We ran RPBE on the Σ83 [11̄0](119) symmetric tilt GB in FCC Ir (remark: the same calculation in r2SCAN missed its lab check) and found that its excess energy of the grain boundary per unit area is 1.599 J m⁻². When the Σ33 (118)[1-10] symmetric tilt grain boundary in bcc Ta is calculated with DFT (r2SCAN) (remark: this method missed its lab check), the excess energy of the grain boundary per unit area is 1.241 J m⁻² and the excess volume per area, ΔV/A is 0.07 Å. We ran RPBE on the Σ5 (210)[001] symmetric tilt grain boundary in rock-salt TaC (remark: not checked against measurements) and found that its excess energy of the grain boundary per unit area is 1.629 J m⁻². When the (433)-twinned interface between two C11b WSi₂ crystals is calculated with DFT (r2SCAN) (remark: not checked against measurements), the excess energy of the grain boundary per unit area is 1.852 J m⁻² and the GB excess volume per unit area is 0.25 Å. When the Σ7 (321)[-111] symmetric tilt grain boundary in fcc Ag is calculated with RPBE (remark: the same calculation in r2SCAN missed its lab check), the excess energy of the grain boundary per unit area is 0.422 J m⁻². When the Σ19 (32-50) twin boundary in WC-type TaN is calculated with RPBE (remark: not checked against measurements; a lower structure may exist), the excess energy of the grain boundary per unit area is 1.833 J m⁻². When the Σ51 (551)[1-10] symmetric tilt grain boundary in rock-salt TiC is calculated with RPBE (remark: not checked against measurements), the excess energy of the grain boundary per unit area is 1.590 J m⁻². When the Σ29 (520)[001] symmetric tilt grain boundary in fluorite CoSi2 is calculated with DFT-PBEsol (remark: not checked against measurements; may include another fault beside the boundary; a lower structure may exist), the excess energy of the grain boundary per unit area is 1.218 J m⁻². When the asymmetric 21.8° grain boundary (1 -5 3)/(1 -17 5) (Σ21) in fcc Rh is calculated with DFT (r2SCAN) (remark: not checked against measurements), the excess energy of the grain boundary per unit area is 1.39 J m⁻². We ran RPBE on the Σ5 (001) twist grain boundary in CsCl-type RhAl (remark: not checked against measurements) and found that its excess energy of the grain boundary per unit area is 1.400 J m⁻². When the (112̄1) TB in WC-type MoP is calculated with DFT-PBEsol (remark: not checked against measurements), the excess energy of the grain boundary per unit area is 1.013 J m⁻². We ran RPBE on the asymmetric 48.9° grain boundary (1 -4 0)/(-10 -2 7) (Σ51) in CsCl-type NiAl (remark: not checked against measurements) and found that its excess energy of the grain boundary per unit area is 1.04 J m⁻². We ran DFT-PBEsol on the Σ85 (11 7 0)[001] symmetric tilt grain boundary in bcc Mo (remark: the same calculation in r2SCAN missed its lab check) and found that its excess energy of the grain boundary per unit area is 1.965 J m⁻². When the Σ3 (110) twist grain boundary in bcc W is calculated with DFT (r2SCAN) (remark: this method missed its lab check), the excess energy of the grain boundary per unit area is 0.885 J m⁻² and the excess volume per area, ΔV/A is 0.08 Å. We ran DFT (r2SCAN) on the Σ3 (445̄)‖(2̄2̄7)[11̄0] asymmetric tilt grain boundary in CsCl-type IrAl (remark: not checked against measurements) and found that its excess energy of the grain boundary per unit area is 0.831 J m⁻² and its excess volume per area, ΔV/A is 0.40 Å. We ran DFT (r2SCAN) on the Σ37 (610)[001] symmetric tilt grain boundary in fcc Al (remark: this method missed its lab check) and found that its excess energy of the grain boundary per unit area is 0.658 J m⁻² and its excess volume per area, ΔV/A is 0.36 Å. We ran DFT (r2SCAN) on a twin boundary on the (314̄4) plane of hcp Ru (remark: this method missed its lab check) and found that its excess energy of the grain boundary per unit area is 2.098 J m⁻² and its excess volume per area, ΔV/A is 0.30 Å. We ran DFT (r2SCAN) on the Σ13 (510)[001] symmetric tilt grain boundary in rock-salt TiN (remark: not checked against measurements) and found that its excess energy of the grain boundary per unit area is 2.165 J m⁻² and its excess volume per area, ΔV/A is 1.24 Å. When an asymmetric Σ3 (552)//(112) tilt boundary about [11̄0] in BCC Nb is calculated with DFT-PBEsol (remark: the same calculation in r2SCAN missed its lab check), the excess energy of the grain boundary per unit area is 1.318 J m⁻². We ran hybrid DFT (HSE06) on the Σ29 (423)[11-2] symmetric tilt grain boundary in diamond-cubic C (remark: not checked against measurements) and found that its excess energy of the grain boundary per unit area is 4.220 J m⁻². We ran DFT (r2SCAN) on a twin boundary on the (314̄2) plane of hcp Zr (remark: this method missed its lab check; may depend on the cell's size) and found that its excess energy of the grain boundary per unit area is 0.632 J m⁻² and its excess volume per area, ΔV/A is 0.09 Å. When the Σ5 (310) twin boundary in B20 CoSi is calculated with RPBE (remark: not checked against measurements), the excess energy of the grain boundary per unit area is 1.038 J m⁻². We ran DFT-PBEsol on the Σ3 (552)/(112)[1-10] asymmetric tilt grain boundary in bcc Fe (remark: the same calculation in r2SCAN missed its lab check; the boundary has opposed moments) and found that its excess energy of the grain boundary per unit area is 1.848 J m⁻². We ran RPBE on the asymmetric 43.2° grain boundary (5 -8 4)/(-10 -2 1) (Σ35) in fcc Cu (remark: not checked against measurements) and found that its excess energy of the grain boundary per unit area is 0.84 J m⁻².